Simulation summary

Ta5Sn2Si (I4/mcm) by r2SCAN, with independent particles => film's extinction coefficient k at 193 nm 1.97, film's refractive index n at 193 nm 2.19, thickness for an optical density of 3 at 193 nm 53 nm
monoclinic Co4Al13 (C2/m) by r2SCAN, with independent particles => film's extinction coefficient k at 193 nm 2.64, film's refractive index n at 193 nm 0.99, thickness for an optical density of 3 at 193 nm 42 nm
Pb3MoO6 (Cmc21) by r2SCAN with the gap of HSE06, with independent particles => film's extinction coefficient k at 193 nm 1.29, film's refractive index n at 193 nm 2.33
Pt2OS (P-4m2) by r2SCAN with the gap of HSE06, with independent particles => film's extinction coefficient k at 193 nm 1.73, film's refractive index n at 193 nm 2.04
CdIn7Ga2ON9 (P1) by r2SCAN with the gap of HSE06, with independent particles => film's extinction coefficient k at 193 nm 1.16
Ta2CAs2 (R-3m) by r2SCAN, with independent particles => film's extinction coefficient k at 193 nm 2.42, film's refractive index n at 193 nm 1.73
RhIrIn2 (Fm-3m) by r2SCAN+rVV10, with independent particles => film's extinction coefficient k at 193 nm 1.83, film's refractive index n at 193 nm 2.63, thickness for an optical density of 3 at 193 nm 56 nm
Al5Se8 (R-3m) by r2SCAN+rVV10, with independent particles => film's extinction coefficient k at 193 nm 2.25, film's refractive index n at 193 nm 2.69, thickness for an optical density of 3 at 193 nm 45 nm
Pt6GaAl (Fm-3m) by r2SCAN, with independent particles => film's extinction coefficient k at 193 nm 1.55, film's refractive index n at 193 nm 1.80
GaSnNbO6 (Pna21) by r2SCAN with the gap of HSE06, with independent particles => film's extinction coefficient k at 193 nm 1.09, film's refractive index n at 193 nm 2.48
Cu3GeS4 (Pmn21) by r2SCAN+rVV10, with independent particles => film's extinction coefficient k at 193 nm 1.64, film's refractive index n at 193 nm 2.30
ordered AgCu2TaTe0.5Se3.5 (Pm) by r2SCAN+rVV10 with the gap of HSE06, with independent particles => film's extinction coefficient k at 193 nm 1.31, film's refractive index n at 193 nm 2.38
ordered PtSe0.25S0.75 (P-4m2) by r2SCAN with the gap of HSE06, with independent particles => film's extinction coefficient k at 193 nm 1.38, film's refractive index n at 193 nm 2.25
RuRhIn2 (Fm-3m) by r2SCAN+rVV10, with independent particles => film's extinction coefficient k at 193 nm 1.76, film's refractive index n at 193 nm 2.53, thickness for an optical density of 3 at 193 nm 58 nm
Zn3In8Sn3N14 (P21) by r2SCAN+rVV10 with the gap of HSE06, with independent particles => film's extinction coefficient k at 193 nm 1.20, film's refractive index n at 193 nm 2.22
MnRuAl3 (I4mm) by r2SCAN, with independent particles => film's extinction coefficient k at 193 nm 2.29, film's refractive index n at 193 nm 2.10, thickness for an optical density of 3 at 193 nm 46 nm
LaSiO (R-3m) by r2SCAN with the gap of HSE06, with independent particles => film's extinction coefficient k at 193 nm 1.61, film's refractive index n at 193 nm 1.90, thickness for an optical density of 3 at 193 nm 66 nm
orthorhombic thallium(I) nitrate by r2SCAN with the gap of HSE06, with independent particles => film's extinction coefficient k at 193 nm 0.82, film's refractive index n at 193 nm 2.25
Mg8TiSn7N16 (R-3m) by r2SCAN with the gap of HSE06, with independent particles => film's extinction coefficient k at 193 nm 1.02, film's refractive index n at 193 nm 3.05
W2AlB2 (P4/mbm) by r2SCAN+rVV10, with independent particles => film's extinction coefficient k at 193 nm 1.96, film's refractive index n at 193 nm 2.47, thickness for an optical density of 3 at 193 nm 53 nm
SiSeS (I-42d) by r2SCAN with the gap of HSE06, with independent particles => film's extinction coefficient k at 193 nm 1.00, film's refractive index n at 193 nm 2.12
ZnMnS2 (I-42d) by r2SCAN with the gap of HSE06, with independent particles => film's extinction coefficient k at 193 nm 1.21, film's refractive index n at 193 nm 2.25
Cd2Te3Br4 (P-3m1) by r2SCAN+D4 with the gap of HSE06, with independent particles => film's extinction coefficient k at 193 nm 0.99, film's refractive index n at 193 nm 1.70
indium(I) chloride (Fm-3m) by r2SCAN with the gap of HSE06, with independent particles => film's extinction coefficient k at 193 nm 1.81, film's refractive index n at 193 nm 1.30